crystal & method & remark & result \\
\hline
BN:H glass (30 at.% B, 25 at.% N and 45 at.% H, 1.892 g/cm3) & r2SCAN+rVV10 & a learned potential made the glass & Young's modulus 128 GPa; mean coordination 3.80; mean bond length 1.557 Å; formation energy -0.476 eV/atom; pressure 7.2 GPa \\
Sb$_{3}$S$_{7}$ glass & r2SCAN+rVV10 & a learned potential made the glass & density 3.612 g/cm³; Young's modulus 18.3 GPa; mean coordination 2.41; formation energy -0.114 eV/atom \\
NiWIrP glass (atomic ratio Ni:W:Ir:P = 38:38:12:12) & DFT (r2SCAN) & a learned potential made the glass & density 14.83 g/cm³; mean coordination 12.0; mean bond length 2.642 Å; formation energy -0.0234 eV/atom \\
AsTeSe glass (atomic ratio As:Te:Se = 33:30:37) & r2SCAN with HSE06's shift & a learned potential made the glass; this method failed a lab check: Tauc gap, between like materials & calculated Tauc gap 1.04 eV \\
amorphous Zr62Ta38 oxide & r2SCAN+rVV10 & a learned potential made the glass & density 6.576 g/cm³; Young's modulus 120 GPa; mean coordination of the cations 6.34; mean bond length 2.080 Å; formation energy -3.39 eV/atom \\
B$_{26.5}$Li$_{16.3}$Al$_{3.7}$O$_{53.5}$ glass & r2SCAN with HSE06's shift & a learned potential made the glass & calculated Tauc gap 7.05 eV; refractive index at 633 nm 1.533 \\
amorphous La oxynitride with 20% N & r2SCAN with HSE06's shift & a learned potential made the glass & calculated Tauc gap 3.05 eV; refractive index at 633 nm 2.264 \\
C:H glass (70 at.% C and 30 at.% H, 2.425 g/cm3) & r2SCAN+rVV10 & a learned potential made the glass & Young's modulus 358 GPa; mean coordination 3.50; mean bond length 1.492 Å; formation energy 0.307 eV/atom; pressure 15 GPa \\
Zr$_{17.1}$Ti$_{14.7}$Ba$_{2.4}$O$_{65.9}$ glass & r2SCAN+rVV10 & a learned potential made the glass & density 4.822 g/cm³; Young's modulus 105 GPa; mean coordination of the cations 6.33; mean bond length 2.134 Å; formation energy -3.50 eV/atom \\
Ta$_{27.1}$Bi$_{2}$O$_{70.8}$ glass & DFT (r2SCAN) & a learned potential made the glass & static dielectric constant 18.5 \\
Zn$_{19.2}$Ge$_{8.6}$W$_{7.5}$Ga$_{2.3}$O$_{62.4}$ glass & r2SCAN+rVV10 & a learned potential made the glass & density 5.543 g/cm³; Young's modulus 66.7 GPa; mean coordination of the cations 4.49; mean bond length 1.898 Å; formation energy -1.85 eV/atom \\
amorphous Si72Al28 oxynitride with 65% N & r2SCAN+rVV10 & a learned potential made the glass & density 2.877 g/cm³; Young's modulus 184 GPa; mean coordination of the cations 4.06; mean bond length 1.751 Å; formation energy -1.73 eV/atom \\
SiN:H glass (30 at.% Si, 30 at.% N and 40 at.% H, 2.188 g/cm3) & DFT (r2SCAN) & a learned potential made the glass & static dielectric constant 6.02 \\
Al$_{24.1}$K$_{13.4}$B$_{3.6}$Si$_{3.6}$O$_{55.4}$ glass & DFT (r2SCAN) & a learned potential made the glass & static dielectric constant 6.49 \\
amorphous Ga28Ge27Se45 & r2SCAN with HSE06's shift & a learned potential made the glass; this method failed a lab check: Tauc gap, between like materials & calculated Tauc gap 1.01 eV \\
Si$_{26.7}$K$_{10.2}$Mg$_{2.4}$O$_{60.8}$ glass & r2SCAN with HSE06's shift & a learned potential made the glass & calculated Tauc gap 6.12 eV; refractive index at 633 nm 1.488 \\
AsTeSe glass (atomic ratio As:Te:Se = 46:49:5) & r2SCAN+rVV10 & a learned potential made the glass & density 5.355 g/cm³; Young's modulus 20.9 GPa; mean coordination 2.55; mean bond length 2.633 Å; formation energy 0.108 eV/atom \\
amorphous Ni–Pt–B alloy (61 at.% Ni, 22 at.% Pt and 17 at.% B) & DFT (r2SCAN) & a learned potential made the glass & density 12.16 g/cm³; mean coordination 11.7; mean bond length 2.467 Å \\
Ta$_{16.3}$Bi$_{11.7}$Ti$_{4.6}$O$_{67.4}$ glass & r2SCAN+rVV10 & a learned potential made the glass & density 7.578 g/cm³; Young's modulus 74.0 GPa; mean coordination of the cations 5.60; mean bond length 2.085 Å; formation energy -2.58 eV/atom \\
AsSbSe$_{3}$ glass & r2SCAN+D3 & a learned potential made the glass & formation energy -0.107 eV/atom \\
Hf$_{22.7}$Al$_{18.6}$O$_{29.3}$N$_{29.3}$ glass & DFT (r2SCAN) & a learned potential made the glass & static dielectric constant 18.4 \\
BCN:H glass (25 at.% B, 8 at.% C, 25 at.% N and 42 at.% H, 2.007 g/cm3) & r2SCAN with HSE06's shift & a learned potential made the glass; this method failed a lab check: refractive index & refractive index at 633 nm 1.986 \\
Nb$_{17.2}$Ti$_{11.2}$Ta$_{1.8}$O$_{69.8}$ glass & DFT (r2SCAN) & a learned potential made the glass & static dielectric constant 28.5 \\
AgSiS glass (atomic ratio Ag:Si:S = 15:27:58) & DFT (r2SCAN) & a learned potential made the glass & static dielectric constant 8.45 \\